Simulation summary

We ran DFT (PBEsol) on the (011) surface of FeSi2P3 [Imm2] and found that its surface energy σ is 0.60 J m-2.
When beryllium diboride [F$\bar{4}$3m, no. 216] is calculated with hybrid DFT (HSE06), the theoretical smallest direct gap is 1.74 eV.
When Y$_{4}$ZrSi (yttrium zirconium silicide) [Pbcm, no. 57] is calculated with DFT (r2SCAN) (remark: the magnetic order is undecided), the highest magnetic moment on any atom is 0.42 Bohr magnetons, the net magnetization is 0.00 T, the modulus of the electron spin polarization P(E$_{F}$) is 0.00 % and the energy gain of the FM state over the most stable alternative spin configuration is -2 meV per magnetic atom.
We ran r²SCAN+rVV10 on antiperovskite Ca$_{3}$SnO [Pm$\bar{3}$m, no. 221] and found that its compression modulus is 62 GPa.
When Sn$_{4}$C (tin carbide) [P6/m, no. 175] is calculated with DFT (r2SCAN), the net magnetic moment μ is 0.00 μ_B/atom.
We ran r²SCAN+rVV10 on the (01$\bar{1}$1) surface plane of Ra$_{2}$Ba$_{4}$Au$_{3}$Sb$_{3}$ (radium barium gold antimonide) [P$\bar{3}$m1, no. 164] and found that its ionisation energy is 3.03 eV.
We ran DFT (r2SCAN) on the Ta-Mo-Mn-Al compound TaMoMn$_{4}$Al$_{2}$ [P4/mmm, no. 123] and found that its compression modulus is 121 GPa.
We ran r²SCAN+U on ordered Cu$_{2}$OsTa$_{0.75}$Nb$_{0.25}$O$_{6}$ [R$\bar{3}$, no. 148] and found that its V/N is 10.8 A^3/atom.